compound & symmetry & system & functional & remark & result & lab value \\
\hline
Mo1 N1 Ti1 & I4$_{1}$md & - & MACE-MPA-0 (machine-learned potential) & - & shear modulus (Hill average) 92.92 GPa; Young's modulus (Hill average) 246.3 GPa; elastic constant C11 483.5 GPa; elastic constant C12 163.9 GPa; elastic constant C13 189.6 GPa; elastic constant C33 223.6 GPa & - \\
Sb4 Se1 Te5(010) surface & Cm & 4.2 Å thick layer & DFT-PBEsol & - & surface energy 0.3 J/m2 & - \\
2H-SnS2 & P-3m1 & sheet, 4 layers & DFT (LDA) & doubtful: differences from other cells or methods may come from unequal k-meshes, smearings or other settings & hole mass (harmonic mean over directions) 1.663 m_e & - \\
beta-Ga2O3 & C2/m & (100) surface, 6.0 Å film & WC & doubtful: it includes the strain energy of another functional's geometry & surface energy 0.7 J/m2 & - \\
PdNiSeTe & P3m1 & (11-20) surface, 7.9 Å film & DFT-PBE & - & work function 4.8 eV & - \\
Ga1 In1 Se2 & P$\bar{3}$m1 & - & MACE-MPA-0+D3(BJ) (machine-learned potential) & - & lowest optical phonon at the zone centre (negative if imaginary) 20.51 cm⁻¹ & - \\
Pt2 S1 Te3 & P3m1 & - & PBE+D3(BJ) & - & density 10.14 g/cm³; mean distance to the nearest neighbour 2.625 Å; lattice constant a 3.950 Å; lattice constant c 9.754 Å; mean distance from Te to its 3 nearest neighbours 2.666 Å & - \\
Mo1 Ru1(11$\bar{2}$0) surface & P$\bar{6}$m2 & 5.5 Å thick layer & optB88-vdW & - & density of states within about 0.2 eV of the Fermi level 1.123 states/eV per atom & - \\
Al5InGa2N6As2 & Imm2 & - & r²SCAN+rVV10 & doubtful: it includes the strain energy of another functional's geometry & energy of mixing from In3GaN3As and Al3GaN3As in the Amm2 structure -31.81 meV/atom & - \\
Mg5 S3 Se2(010) surface & Cm & 8.2 Å thick layer & DFT-HSE06 & - & calculated smallest direct gap 4.025 eV & - \\
O5 Ta2 & C2/m & - & DFT-r2SCAN & - & calculated widest gap near the Fermi level 3.606 eV; calculated gap between filled and empty levels 3.606 eV & O5 Ta2 (phase not stated): band gap = 4.0 eV (n-type) \\
Co1 Fe2 Ni1 & Imm2 & - & MEAM (force field) & - & lowest optical phonon at the zone centre (negative if imaginary) 139.4 cm⁻¹ & - \\